Simulation summary

With optB88-vdW//rev-vdW-DF2, we obtain for the reaction AlH2(Cp)* → AlH(Cp)* + H* on Al-terminated RuAl(100) (remark: the same calculation in rev-vdW-DF2 missed its lab check; the saddle has no imaginary mode on a rigid slab) a reaction barrier measured from the adsorbed reactant of 0.99 eV and a TS energy vs. gas-phase reactant of -1.51 eV.

Calculations on the surface step CH3NCCH2(ads) → CH3N(ads) + CH2C(ads) on CsCl-structured RuSi(110) with mixed Ru/Si termination with optB88-vdW//rev-vdW-DF2 (remark: the same calculation in rev-vdW-DF2 missed its lab check) yield a reaction barrier measured from the adsorbed reactant of 0.93 eV and a TS energy vs. gas-phase reactant of -0.87 eV.